DFT results

bare cubic TaN(100), distorted, surface Ta atom (bonded to 5 N, and to C of the adsorbate; 0.6 Å below the adsorbate-free surface's top heavy atom) beside intact adsorbed Pt(MeCp)Me3, coverage 0.65 per nm²
functional: PBEsol ΔSCF on r2SCAN+rVV10 geometries
remark: its lab check passed, but had no case like this; the thin slab distorts; the surface is metastable, as it has a lower form; partly dissociated, with a bond stretched by over 18%; the slab is probably too thin, so it may be 0.4 eV off
Ta 4f7/2 CLS relative to the substrate component: -0.11 eV